First-principles data

Ti2NbVSi4 (space group Pmmm) | r²SCAN | cell length a: 3.516 Å | length of lattice vector b: 4.381 Å | unit-cell parameter c: 7.467 Å
ordered Cd0.375Zn0.625S0.625Se0.375 (space group Cm, monoclinic) | r²SCAN | cell length a: 27.17 Å | length of lattice vector b: 3.975 Å | unit-cell parameter c: 6.970 Å
SnPt2S2Se4 (space group C2/m, monoclinic) | r²SCAN+rVV10 | cell length a: 13.01 Å | length of lattice vector b: 3.708 Å | unit-cell parameter c: 8.450 Å
CaZn4Ge3 (space group P4/mmm, tetragonal), Sn replacing Ge (8-fold site), 1 in every 12 substituted | r²SCAN | cell length a: 4.339 Å | unit-cell parameter c: 8.059 Å | average distance from the impurity site to the 8 nearest atoms: 2.721 Å | relative change in volume per atom: 1.900 %
Ba3ScFe2O9 (space group P-3m1, trigonal) | r²SCAN | cell length a: 5.633 Å | unit-cell parameter c: 6.903 Å
In5Ga2P5As2 (space group Imm2, orthorhombic), Te replacing As (next to 4 In), 1 in every 4 substituted | r²SCAN | cell length a: 4.136 Å | length of lattice vector b: 4.161 Å | unit-cell parameter c: 41.54 Å | average distance from the impurity site to the 4 nearest atoms: 2.868 Å | relative change in volume per atom: 2.785 %
BaCaZnTe3 (space group Cmcm) | r²SCAN | cell length a: 4.523 Å | length of lattice vector b: 15.07 Å | unit-cell parameter c: 11.86 Å
ordered SnS1.5Te0.5 (space group P3m1, trigonal), Sb replacing Te, 1 in every 4 substituted | r²SCAN+D3(BJ) | cell length a: 3.724 Å | unit-cell parameter c: 12.53 Å | average distance from the impurity site to the 3 nearest atoms: 2.938 Å | relative change in volume per atom: -0.512 %
MnAgAl2 (space group P4/mmm, tetragonal) | r²SCAN | cell length a: 2.817 Å | unit-cell parameter c: 7.532 Å | calculated density: 6.022 g/cm^3 | mean nearest-neighbor separation: 2.680 Å | shortest interatomic contact: 2.634 Å
Na2CdSiSe4 (space group I-4, tetragonal), Bi replacing Si, 1 in every 4 substituted | HSE | cell length a: 6.623 Å | unit-cell parameter c: 10.69 Å | average distance from the impurity site to the 4 nearest atoms: 2.693 Å | relative change in volume per atom: 3.894 %
post-perovskite magnesium metasilicate, Ge replacing Si, 1 in every 6 substituted | GGA-PBEsol | cell length a: 2.715 Å | length of lattice vector b: 9.159 Å | unit-cell parameter c: 6.717 Å | average distance from the impurity site to the 6 nearest atoms: 1.893 Å | relative change in volume per atom: 2.108 %
Fr2NiO2 (space group I4/mmm, tetragonal), F replacing O, 1 in every 10 substituted | r²SCAN | cell length a: 4.487 Å | unit-cell parameter c: 13.85 Å | ⟨d_NN⟩ at the dopant site: 1.839 Å | relative change in volume per atom: -0.216 %
WMo2VTe8 (space group P3m1, trigonal) | r²SCAN+rVV10 | cell length a: 3.555 Å | unit-cell parameter c: 28.26 Å
Cd4SiSe6 (space group Cc, monoclinic) | r²SCAN | cell length a: 12.97 Å | length of lattice vector b: 7.438 Å | unit-cell parameter c: 12.96 Å
Sc3AsS2 (space group P-3m1, trigonal) | r²SCAN | cell length a: 3.750 Å | unit-cell parameter c: 9.176 Å | calculated density: 4.071 g/cm^3 | mean nearest-neighbor separation: 2.643 Å | shortest interatomic contact: 2.626 Å
Sr2YO3 (space group C2/m) | r²SCAN | cell length a: 6.106 Å | length of lattice vector b: 3.525 Å | unit-cell parameter c: 8.792 Å | calculated density: 5.479 g/cm^3 | mean nearest-neighbor separation: 2.458 Å | mean separation ⟨d⟩ between strontium and its 6 closest neighbors: 2.571 Å